## Mo(110)-(2×1)-O, 0.5 ML O in threefold hollow sites, recoil ejection of Mo from the surface, 0 K, 1.12 nm² cell, one trajectory: Mo kicked outward along the normal with 11.75 eV, 10 Mo-Mo and 2 Mo-O bonds to the surface, 1.12 Å below the topmost atom
r2SCAN molecular dynamics results
greatest force pulling the Mo back: 4.86 eV/Å
rise of the Mo at the greatest force: 0.50 Å
angle of its flight from the normal (as the Mo comes clear): 29 degrees
kinetic energy of its lateral motion (as the Mo comes clear): 0.24 eV
kinetic energy of the slab (as the Mo comes clear): 1.70 eV
largest displacement in the slab (as the Mo comes clear): 0.50 Å